DFT results

We ran r²SCAN+rVV10 on Pca2_1 ZrO₂:(La,Al) with 3.12% La and 3.12% Al on the cation sublattice and 1.56% charge-compensating V_O on the O sublattice (unstressed, one Zr₃₀LaAlO₆₃ SQS, uniform polarization inversion, polar → tetragonal → reversed polar) (remark: this method missed its lab check; real films switch at far lower fields) and found that its intrinsic Ec from the steepest slope of the path (forward) is 8.7 MV/cm and its intrinsic coercive field from max. dE/dP along the path, backward switching is 6.1 MV/cm.
We ran optB88-vdW//r²SCAN+rVV10 on the reaction [C4H9S]* + Ru(C6H6)(chd) → [C4H9S]Ru(C6H6)* + chd (Ru(C6H6)(chd) = (benzene)(1,3-cyclohexadiene)ruthenium) at a full inhibitor layer of butanethiol (bound by BuSH → C4H9S* + ½ H2; 5.6 per nm²), less one molecule per cell, on bare TiN(100) (1.78 nm² cell) (remark: not checked against measurements; a higher saddle may lie on the way; from a constrained structure, not a true saddle; the reference layer relaxed to a lower form) and found that its energy of the transition state with respect to the separated reactants is 3.40 eV and its ΔE‡ (from the adsorbed state) is 4.21 eV.
We ran HSE06 on r²SCAN geometries on an O atom (bonded to 3 In and 1 Ga at 1.91 to 2.33 Å) in non-crystalline InGaZnO₄ (undefected host, quenched structure no. 6) (remark: such values missed their lab check; a learned potential made the glass) and found that its ¹⁷O quadrupole coupling constant (C_Q) is 2.52 MHz.
We ran transition-state theory on ωB97M-V//r²SCAN+rVV10 on dichlorodimethylsilane adsorbed on amorphous SiO₂ with 4.1 OH per 100 Å² of surface (surface cell area 1.45 nm²) (remark: not checked against measurements; one patch of a glass that a learned potential made; the slab has a lower form) and found that its Arrhenius activation energy for molecular desorption (250 °C) is 0.71 eV, its lg(k_des/s⁻¹), molecular desorption, T = 150 °C is 7.8, its lg(k_des/s⁻¹), molecular desorption, T = 250 °C is 9.4, its lg(k_des/s⁻¹), molecular desorption, T = 350 °C is 10.5 and its lg(k_des/s⁻¹), molecular desorption, T = 450 °C is 11.3.
When the loss of one H atom from adsorbed C₂H₄ to the Ir(111) surface, leaving CH₂CH* and H*, at a CH₃C precoverage of 3.9 per nm² (supercell area of 1.03 nm²) is calculated with rev-vdW-DF2 (remark: not checked against measurements), the ΔrE for separately adsorbed species is -0.14 eV.
When substitutional lanthanum on the titanium site in rhombohedral barium titanate is calculated with HSE (remark: not checked against measurements), the ZPL of the conduction-band-to-defect transition (initial charge state 0) is 3.72 eV, the relaxation energy E_rel (electron capture, initial charge 0) is 1.31 eV, the mean energy of the phonons coupled to electron capture by a center of charge 0 is 52 meV, the lower bound on the HR factor for electron capture at charge 0 is 25.1, the classical electron capture barrier for charge state 0 is 1.10 eV and the peak emission energy Eem for electron capture at charge 0 (if radiative) is 2.40 eV.
We ran r²SCAN+rVV10 on Mg and Hf co-doped wurtzite AlN (16.7% and 16.7% of cation sites, respectively) ((0001) film, biaxial strain ε = -3%, one quasi-random cation arrangement in an Al₃₂Mg₈Hf₈N₄₈ cell) and found that its average Z*_Born(N) for directions perpendicular to c is -2.63 e and its average Born effective charge of N along the c axis is -2.77 e.
When a Ta adatom on bare AlN(10-10) is calculated with transition-state theory on r²SCAN+rVV10 (remark: this method missed its lab check on barriers; assumes that the spin changes freely along the path), the Γ_hop per path in the easiest direction at 25 °C is 6.2 s⁻¹, the Γ_hop per path in the easiest direction at 100 °C is 1500 s⁻¹, the Γ_hop per path in the easiest direction at 250 °C is 820000 s⁻¹ and the Γ_hop per path in the easiest direction at 400 °C is 2.7e+07 s⁻¹.
When a Zn atom (bonded to 5 O; 2.42 Å from the defect) at interstitial H (charge +1; as a hydroxyl; nearest metals Zn at 2.4 Å, Zn at 2.4 Å, Zn at 2.6 Å, Zn at 2.7 Å and Zn at 2.7 Å) in amorphous In-Zn-O with In:Zn = 1:5 is calculated with LAK on r²SCAN geometries (remark: such values missed their lab check; a learned potential made the glass), the ⁶⁷Zn quadrupolar coupling constant C_Q is -12.8 MHz.
When wurtzite GaN with Mg on 8.33% of the cation sites and Ti on 8.33% of the cation sites (stress-free, one quasi-random Ga40Mg4Ti4N48 cell) is calculated with GGA-PBEsol (remark: not checked against measurements), the c-axis longitudinal speed of sound under open-circuit conditions is 7.67 km s⁻¹.
We ran rev-vdW-DF2 on an adlayer of atomic N on Rh(211) (1.07 nm² cell) and found that its average formation energy per adsorbate at a coverage of 0.9 nm⁻², relative to gas-phase N₂ is -0.65 eV, its average formation energy per adsorbate at a coverage of 3.7 nm⁻², relative to gas-phase N₂ is -0.45 eV, its average formation energy per adsorbate at a coverage of 5.6 nm⁻², relative to gas-phase N₂ is -0.30 eV and its average formation energy per adsorbate at a coverage of 7.5 nm⁻², relative to gas-phase N₂ is -0.15 eV.
When an interstitial Ru atom in amorphous hydrogenated silicon carbonitride, a-SiCN:H, containing 21 at.% H (charge state q = -1, electron chemical potential at midgap, average over the cells' most stable sites) is calculated with r²SCAN+rVV10 on r²SCAN geometries (remark: not checked against measurements; the glass is a bond-switching model; the guest binds to a flaw of the glass in some cells; the glass settled further in some cells), the solution energy referenced to bulk Ru is 0.19 eV and the incorporation energy relative to an isolated Ru atom is -6.48 eV.
When C₂H₄ adsorbate on NH₂/NH-terminated β-Si₃N₄(0001) (6.0 NH₂ nm⁻², 6.0 NH nm⁻²) (adsorbed as the whole molecule, 0.67 per square nanometre) is calculated with r²SCAN+rVV10, the shortest adsorbate-surface H···H contact (non-bonded) is 2.40 Å, the maximum change in C–H bond length upon adsorption is 0.003 Å and the largest change in C-C bond length on adsorption is 0.001 Å.
We ran RPBE//r²SCAN+rVV10 on NiAl(110) slab, initially bare, with O surface coverage of 4.3 atoms per square nanometre (0.92 nm² supercell) (remark: r2SCAN+rVV10 missed its lab check on level shifts) and found that its E_vac − EF is 4.87 eV and its work function change relative to the unmodified surface is 0.25 eV.
We ran r²SCAN on the 12 O atoms (those within 4 Å of the defect) at an O vacancy (charge 0; the missing O was bonded to 1 In and 2 Ga; nearest metals Ga at 1.5 Å, In at 1.7 Å, Ga at 2.9 Å, In at 3.0 Å and Zn at 3.2 Å) in amorphous InGaZnO_x (In/Ga/Zn molar ratio 4/2/3) (remark: not checked against measurements; a learned potential made the glass) and found that its average O 1s XPS binding-energy shift (initial-state approximation, referenced to the same atoms without the defect) is -0.12 eV.
When the etch step *WOF + *F → WOF2(g) (the W is an adatom, and takes F from the terrace) on F-covered W(110) (8.0 F atoms per nm² on the terrace) (1.13 nm² supercell) is calculated with r²SCAN+rVV10 (remark: not checked against measurements; a structure isn't fully relaxed; its electronic state is in doubt; other bonds change too; the open-shell product is less sure), the ΔE_rxn (to separated products) is 4.83 eV and the desorption energy of the gas-phase product from its most stable adsorbed configuration found is 4.80 eV.
When antisite disorder in Mo5Si3 in I4/mcm (long-range order parameter 0.76, where 1 is ordered and 0 random) is calculated with GGA-PBEsol, the RMS atomic displacement from lattice sites is 0.17 Å and the largest principal strain against the perfect crystal at equal volume (in any cell, uncertain by up to 2 points) is 1.0 %.
When gaseous SbI (name: antimony monoiodide) is calculated with CCSD(T)//ωB97X-D3(BJ) (remark: not checked against measurements; probably a little low, as the bonds to iodine come out too short), the E(neutral) − E(anion) with both at the neutral equilibrium geometry is 1.50 eV and the negative-ion vertical detachment energy is 1.64 eV.
When the gas-phase reaction AlH(N(CH3)2)2 → Al(N(CH3)2)2 + H is calculated with RPBE//PBE0-D3(BJ) (remark: not checked against measurements), the ΔH_rxn at 298 K is 332.7 kJ/mol.
When the aqueous reaction with reactants CH₃C(O)OOH and SiH₂F(SiH₃) and products CH₃COOH and SiH₂F(OSiH₃) (pure water as a continuum only, non-dissociated solutes at 1 mol/L) is calculated with PBE0-D3(BJ)/SMD//B3LYP-D4 (remark: checked against only a few measurements), the Gibbs free energy of reaction at 25 °C is -510.3 kJ/mol.
When the surface reaction Ta(CH₃O)(NH₃)* → Ta(CH₃O)* + NH₃* on the N termination of ε-phase TaN(10-11) is calculated with rev-vdW-DF2 (remark: this method missed its lab check), the forward barrier Ea,fwd, referenced to the adsorbed reactant is 0.63 eV.
We ran r²SCAN-D4/SMD//B3LYP-D4 on the hydrolytic cleavage by liquid water of the Si–O bond in Si(NHSiH₃)₂(OH)-OSiH₃ (a molecular model of SiO_xN_y) (+3 explicit H2O, pure H2O, associative) (remark: this method missed its lab check) and found that its Δ‡G at 25 °C (greatest increase from the reactants or any preceding local minimum) is 73.6 kJ/mol and its log10 of the pseudo-first-order Eyring rate constant per bond in s⁻¹ at 25 °C in pure water is -0.1.
We ran optB88-vdW//rev-vdW-DF2 on RuO₄* dissociation to RuO₃* + O* at the (0001) surface of ruthenium (remark: this method puts whole depositions too far uphill) and found that its ΔrE for separately adsorbed species is -1.20 eV.
When a Ga atom (neighbours O at 1.83, 1.93, 1.93 and 2.34 Å; H at 1.53 Å; nearest metal Ga at 3.00 Å; 1.53 Å from the defect) at an O vacancy holding one H (charge -1; as H on metal; the missing O was bonded to 1 In and 3 Ga; nearest metals In at 2.0 Å, Ga at 2.1 Å, Ga at 2.2 Å, Ga at 2.4 Å and Ga at 3.2 Å) in amorphous In-Ga-O with In:Ga = 1:2 is calculated with r²SCAN ΔSCF (remark: not checked against measurements; a learned potential made the glass; metals trap two of the electrons, and in HSE06 such forms are almost never as stable as charge +1; without the cell's charged background, about 0.2 eV higher per unit of positive charge), the XPS chemical shift ΔEb of the Ga 2p level relative to its mean in the defect-free film is -0.50 eV.
We ran PW6B95-D3(BJ)//ωB97X-D3(BJ) on MoOF₄ + SiH₂Cl₂ → MoOClF₃ + SiH₂ClF (gas-phase ligand exchange) (remark: not checked against measurements) and found that its enthalpy of activation at 298 K (singlet pathway, from separated reactants) is 44.7 kJ/mol.
We ran r²SCAN on H at a vacancy trap site in palladium in Fm-3m (H adjacent to 3 Pd) (remark: run without spin, though r2SCAN would give the crystal moments) and found that its interstitial H–vacancy binding energy without zero-point correction (positive = attractive) is 0.25 eV and its interstitial H–vacancy binding energy including zero-point energy (positive = attractive) is 0.14 eV.
We ran transition-state theory on optB88-vdW//r²SCAN+rVV10 (no better than guessing on published processes) on the initial uptake of (benzene)(1,3-cyclohexadiene)ruthenium after the inhibitor (dimethylamino)trimethylsilane (100 Pa; a full layer wherever it stays) on clean Ru(0001) vs. SiOCH modelled as methylated a-SiO₂ with 2.8 Si-CH₃/nm² and 1.4 OH/nm² (P_prec = 10 Pa) (remark: r2SCAN+rVV10 missed its lab check on sticking probabilities; first steps on ideal surfaces, not a film's selectivity; one patch of a glass that a learned potential made; the slab may have a lower form; this approach missed its lab check on selectivity; uptake on Ru(0001) may be too high; uptake on SiOCH may be too low) and found that its log10 of the ratio of the uptake rate on Ru(0001) to that on SiOCH at 150 °C is 15.4.
We ran rev-vdW-DF2 on Al(CH₃)₃I* dissociation to Al(CH₃)₃* + I* at the (110) surface of molybdenum (remark: further bonds break past the saddle) and found that its length of the breaking Al-I bond in the transition state is 3.33 Å, its magnitude of the TS imaginary frequency with the slab atoms held fixed is 110 cm⁻¹, its total net Bader charge of the adsorbed species in the TS geometry is -0.59 e and its ZPE(TS) − ZPE(reactant state) is -0.03 eV.
We ran PBEsol at r²SCAN's lattice on an interstitial nitrogen atom complexed with an interstitial hydrogen atom in 4H-silicon carbide (4H polytype, charge 0, Cs symmetry, local vibrational mode: the 3rd highest of 8, mainly a stretch of C-N) and found that its harmonic frequency is 1284 cm⁻¹.
When an interstitial potassium atom in ordered inverse spinel zinc orthostannate in P4₁22 is calculated with r²SCAN with HSE06 band edges (remark: a lower state may be missing), the max. stable charge state q is 1 e and the minimum stable charge state is 0.00 e.
We ran HSE06 + Boltzmann transport with a constant mean free path on full-Heusler SnNbNi₂ (relaxed using the r2SCAN functional) (remark: the same calculation in r2SCAN missed its lab check; the lattice has imaginary phonons at 295 K in one or more functionals) and found that its ordinary Hall coefficient for ωcτ ≪ 1 at 295 K (RH < 0 for electrons) is -2.42 ×10⁻¹⁰ m³/C.
We ran r²SCAN+rVV10 on the reaction FC6H4NH2 → C6H5FN* + H* (by N-H scission) on amorphous Al₂O₃ with 7.2 OH per 100 Å² of surface (surface cell area 1.11 nm²) (remark: one patch of a glass that a learned potential made; the slab has a lower form) and found that its dTS(H–O) of the bond formed in the reaction is 1.14 Å, its dTS(N–Al) of the bond formed in the reaction is 1.91 Å, its N–H separation at the saddle point for the bond that breaks is 1.46 Å and its lower bound on ν_imag of the transition state is 642 cm⁻¹.